First-principles data

| Formula | Symmetry | Functional | Remark | Result |
|---|---|---|---|---|
| orthorhombic Hf2Al | Amm2 | PET-OMat-S (machine-learned potential) | - | maximum phonon frequency at Γ (simulation cell) 301.1 cm^-1 |
| monoclinic ordered Al1.5In0.5S3 | Cm | DFT (PBEsol) | - | cell volume per atom 25 Å3/atom |
| Pb3Zr2HfO9 | P3m1 | DFT (PBEsol) | - | ΘD (elastic) 351.6 K |
| orthorhombic ordered MgTe0.2Se0.8 | Immm | MACE-MPA-0 (machine-learned potential) | - | lowest zone-center optical phonon frequency (negative if imaginary) 55.72 cm^-1 |
| triclinic RbScC2S5O | P1 | DFT (r2SCAN) | doubtful | electron effective mass m* 1.38 m_e |
| antifluorite potassium oxide | - | PBE0 | - | theoretical VBM–CBM gap 3.8 eV |
| Mg2H2O3 | P-3m1 | HSE06+D3 | - | theoretical min. direct gap 5.828 eV |
| monoclinic Ti2HgI2Br2 | C2/m | DFT (PBEsol) | without LO-TO splitting | highest-frequency Γ mode without LO–TO splitting 302 cm^-1 |
| monoclinic Sc3Co6CdIn2 | C2/m | DFT (r2SCAN) | - | cell volume per atom 15 Å3/atom |
| tetragonal LaW2Si2C | P4/mmm | DFT-LDA | - | cell volume per atom 16 Å3/atom |
| orthorhombic Zn2InPN4 | Pmn2_1 | DFT (PBEsol) | - | orientationally averaged electronic relative permittivity εr,∞ 5.917; orientationally averaged refractive index in the long-wavelength limit 2.433 |
| Nb2Hf2GeSi | P4mm | DFT (r2SCAN) | - | lowest zone-center optical phonon frequency (negative if imaginary) 65.68 cm^-1 |